We ran vdW-DF-cx on TcBa2LiO6 (space group Fm-3m) and found that its magnetization M is 0.00 μ_B/atom.
We ran r²SCAN on Cd5(BO3)3I (space group Cm) and found that its magnetization M is 0.00 μ_B/atom.
We ran r²SCAN on AlGa2Rh (space group P42/mnm) and found that its magnetization M is 0.00 μ_B/atom.
We ran r2SCAN+rVV10 on CuBaS2 (space group P4/nmm) and found that its magnetization M is 0.00 μ_B/atom.